Within HSE, the LuSeO3F (010) surface in P21/m (13.8 Å film) (remark: doubtful: the cells may differ in a second way, such as a distortion that only some of them made, so their differences needn't come from the stated change) is found to have a theoretical direct gap Eg,dir of 5.437 eV.